Simulation summary

When the Y-Mg-Pd-Zn compound Y3Mg3Pd2Zn (space group #189) is calculated with r2SCAN, the field gradient Vzz (Pd) is 8.15 ×10²¹ V/m², the field gradient's asymmetry (Pd) is 0.00, the quadrupole coupling size (Pd) is 130 MHz, the highest NQR line (Pd) is 39.0 MHz, the field gradient Vzz (Zn) is 0.76 ×10²¹ V/m² and the field gradient's asymmetry (Zn) is 0.00.
We ran r2SCAN on ZrTiAs (zirconium titanium arsenide) (space group #62) and found that its net moment is 0.00 μB/atom.
We ran r²SCAN+rVV10 shifted to the HSE06 gap on InAlS3 (space group Cmc21) and found that its refractive index at long wavelengths is 2.37, its electronic permittivity is 5.61, its refractive index at 589 nm is 2.49, its birefringence at long wavelengths is 0.076, its birefringence at 589 nm is 0.080 and its Abbe number is 14.
When the Mg-Rh-Sn compound Mg6RhSn2 (space group #189) is calculated with r2SCAN, the mean Bader basin volume (Mg) is 7.5 Å³, the mean Bader basin volume (Rh) is 48.6 Å³ and the mean Bader basin volume (Sn) is 47.1 Å³.